First-principles data

compound & symmetry & system & method & remark & largest local magnetic moment (spin contribution) [Bohr magnetons] \\
\hline
Ga$_{2}$Fe$_{2}$Te$_{5}$ & P$\bar{3}$m1, No. 164 & - & hybrid DFT (HSE06) & not the ground state & 3.544 \\
IrSeSO$_{8}$ & Cm, No. 8 & - & HSE06+D3(BJ) & - & 0.734 \\
PtFe$_{2}$ & Fd$\bar{3}$m, No. 227 & parallel spins & hybrid DFT (HSE06) & - & 2.954 \\
RuAgF6 & P-31c & - & hybrid DFT (HSE06) & - & 1.895 \\